Calculated properties

Formula	Space group	System	Theory	Magnetic moment [μB/atom]
Ca2CrO4	I4/mmm	+3% shear strain between [110] and [001]	r2SCAN meta-GGA	0.29
MnGa2Se4 (manganese gallium selenide)	I-4	spins up-up-down-down	r2SCAN meta-GGA	0.00
Mg6MnO8	Fm-3m	+1% uniaxial strain along [001]	vdW-DF-C09	0.20
PdCo2Pt5Ni2	P2/m	+2% uniaxial strain along [100], other dimensions held	HSE06 hybrid DFT	0.93